## alpha-quartz SiO2, Mg–B defect pair (Mg_Si–B_Si), charge -2, spin 1/2, about C1 symmetry, nucleus: O with 1 B at 1.47 Å and 1 Mg at 2.00 Å, with the most spin
r2SCAN on HSE06 geometries results
nuclear quadrupole coupling constant of ¹⁷O: -14.3 MHz
integrated spin magnetization in the atom's Voronoi volume: 0.853 electrons

## monoclinic HfO2, oxygen–hafnium divacancy (V_O–V_Hf), charge -3, spin 1/2, on the O site with 3 Hf at a mean 2.08 Å, about C1 symmetry, nucleus: O with 4 Hf at 2.12 to 2.26 Å, 4.88 Å from the atom with the most spin
PBEsol on HSE06 geometries results
remark: the sign means little, as η is near 1
nuclear quadrupole coupling constant of ¹⁷O: -0.77 MHz